formula	symmetry	functional	result
SrTcPH	P4/nmm	r2SCAN meta-GGA	average Bader volume per Sr atom 18.3 Å³; average Bader volume per Tc atom 16.8 Å³; average Bader volume per P atom 22.7 Å³; average Bader volume per H atom 11.7 Å³
monoclinic PdFe3P4	#6	r2SCAN meta-GGA	average Bader volume per Fe atom 9.4 Å³; average Bader volume per Pd atom 14.1 Å³; average Bader volume per P atom 13.6 Å³
C23H22O5	P1	r2SCAN+rVV10	average Bader volume per C atom 9.0 Å³; average Bader volume per H atom 6.5 Å³; average Bader volume per O atom 15.7 Å³
hexagonal RuYB	#187	r2SCAN meta-GGA	average Bader volume per Y atom 14.9 Å³; average Bader volume per Ru atom 21.7 Å³; average Bader volume per B atom 12.0 Å³
cubic FeEu2H6	#225	r2SCAN meta-GGA	average Bader volume per Eu atom 18.9 Å³; average Bader volume per Fe atom 10.8 Å³; average Bader volume per H atom 7.9 Å³
RaPuCl6	R-3	r2SCAN+U	average Bader volume per Ra atom 33.6 Å³; average Bader volume per Pu atom 18.0 Å³; average Bader volume per Cl atom 35.7 Å³
orthorhombic Ga2Sc3Y	#26	r2SCAN meta-GGA	average Bader volume per Y atom 18.5 Å³; average Bader volume per Sc atom 14.8 Å³; average Bader volume per Ga atom 36.7 Å³
Zr4MoZn3	P4/mmm	r2SCAN meta-GGA	average Bader volume per Zr atom 16.4 Å³; average Bader volume per Mo atom 22.6 Å³; average Bader volume per Zn atom 20.0 Å³
monoclinic ScCeK2S4	#10	r2SCAN+rVV10	average Bader volume per K atom 20.8 Å³; average Bader volume per Ce atom 20.0 Å³; average Bader volume per Sc atom 10.8 Å³; average Bader volume per S atom 32.6 Å³
tetragonal Pu4US10	#87	r2SCAN meta-GGA	average Bader volume per U atom 18.5 Å³; average Bader volume per Pu atom 18.6 Å³; average Bader volume per S atom 24.7 Å³
monoclinic Rb2GeTeSeS	#12	r2SCAN+rVV10	average Bader volume per Rb atom 29.8 Å³; average Bader volume per Ge atom 16.3 Å³; average Bader volume per Te atom 52.5 Å³; average Bader volume per Se atom 44.3 Å³; average Bader volume per S atom 34.6 Å³
monoclinic Al3AuSc6	#11	r2SCAN meta-GGA	average Bader volume per Sc atom 13.4 Å³; average Bader volume per Au atom 34.8 Å³; average Bader volume per Al atom 30.2 Å³
tetragonal SnPt4Ca2Ge3	#115	r2SCAN meta-GGA	average Bader volume per Ca atom 13.8 Å³; average Bader volume per Pt atom 24.7 Å³; average Bader volume per Sn atom 19.1 Å³; average Bader volume per Ge atom 16.6 Å³
tetragonal VCaSi4O10	#130	r2SCAN+U	average Bader volume per Ca atom 12.2 Å³; average Bader volume per V atom 15.6 Å³; average Bader volume per Si atom 2.7 Å³; average Bader volume per O atom 17.0 Å³
monoclinic PaCo2Cs2O6	#11	r2SCAN+U	average Bader volume per Cs atom 32.7 Å³; average Bader volume per Co atom 14.2 Å³; average Bader volume per Pa atom 15.9 Å³; average Bader volume per O atom 16.6 Å³
monoclinic TiMn7Ca3Sr5O24	#8	r2SCAN+U	average Bader volume per Sr atom 14.5 Å³; average Bader volume per Ca atom 11.3 Å³; average Bader volume per Mn atom 6.5 Å³; average Bader volume per Ti atom 6.5 Å³; average Bader volume per O atom 11.5 Å³
orthorhombic AuPd8Si2	#71	r2SCAN meta-GGA	average Bader volume per Pd atom 15.6 Å³; average Bader volume per Au atom 17.1 Å³; average Bader volume per Si atom 11.0 Å³
tetragonal AuPdY2	#123	r2SCAN meta-GGA	average Bader volume per Y atom 15.6 Å³; average Bader volume per Pd atom 27.9 Å³; average Bader volume per Au atom 30.0 Å³
orthorhombic PdCoY2Ge4	#38	r2SCAN meta-GGA	average Bader volume per Y atom 16.0 Å³; average Bader volume per Co atom 14.3 Å³; average Bader volume per Pd atom 20.5 Å³; average Bader volume per Ge atom 20.2 Å³
triclinic C8H16Cl2O4Pu	#2	r2SCAN+rVV10	average Bader volume per Pu atom 14.8 Å³; average Bader volume per H atom 6.7 Å³; average Bader volume per C atom 8.4 Å³; average Bader volume per O atom 14.1 Å³; average Bader volume per Cl atom 32.1 Å³
orthorhombic Ni3Te2	#72	r2SCAN meta-GGA	average Bader volume per Ni atom 12.3 Å³; average Bader volume per Te atom 22.7 Å³
orthorhombic LiB6C	#38	r2SCAN meta-GGA	average Bader volume per Li atom 3.0 Å³; average Bader volume per B atom 7.4 Å³; average Bader volume per C atom 12.2 Å³
Fr2NaGaCl6	Fm-3m	r2SCAN+rVV10	average Bader volume per Fr atom 38.8 Å³; average Bader volume per Na atom 9.2 Å³; average Bader volume per Ga atom 9.1 Å³; average Bader volume per Cl atom 30.0 Å³
monoclinic VU2K2Se6	#12	r2SCAN+rVV10	average Bader volume per K atom 22.1 Å³; average Bader volume per U atom 20.8 Å³; average Bader volume per V atom 12.5 Å³; average Bader volume per Se atom 36.5 Å³
monoclinic SmPrTl2S4	#10	r2SCAN+rVV10	average Bader volume per Tl atom 30.3 Å³; average Bader volume per Pr atom 19.8 Å³; average Bader volume per Sm atom 18.0 Å³; average Bader volume per S atom 30.4 Å³
trigonal BaEuO2H2Cl2	#156	r2SCAN meta-GGA	average Bader volume per Ba atom 25.9 Å³; average Bader volume per Eu atom 20.8 Å³; average Bader volume per O atom 18.7 Å³; average Bader volume per H atom 3.1 Å³; average Bader volume per Cl atom 34.3 Å³
trigonal MoAgAsO6	#163	r2SCAN meta-GGA	average Bader volume per Ag atom 17.9 Å³; average Bader volume per Mo atom 8.8 Å³; average Bader volume per As atom 6.0 Å³; average Bader volume per O atom 13.1 Å³
rhombohedral Ga2Pt7Ca3	#166	r2SCAN meta-GGA	average Bader volume per Ca atom 13.3 Å³; average Bader volume per Pt atom 22.2 Å³; average Bader volume per Ga atom 12.2 Å³
hexagonal MnScSi	#189	r2SCAN meta-GGA	average Bader volume per Sc atom 11.1 Å³; average Bader volume per Mn atom 15.0 Å³; average Bader volume per Si atom 23.3 Å³
orthorhombic WTaB	#63	r2SCAN meta-GGA	average Bader volume per Ta atom 12.4 Å³; average Bader volume per W atom 16.7 Å³; average Bader volume per B atom 9.3 Å³
monoclinic C12H24HgI2O6	#12	r2SCAN+rVV10	average Bader volume per Hg atom 21.9 Å³; average Bader volume per H atom 6.8 Å³; average Bader volume per C atom 7.2 Å³; average Bader volume per O atom 12.4 Å³; average Bader volume per I atom 51.6 Å³
tetragonal InNb3	#123	r2SCAN meta-GGA	average Bader volume per Nb atom 17.9 Å³; average Bader volume per In atom 20.9 Å³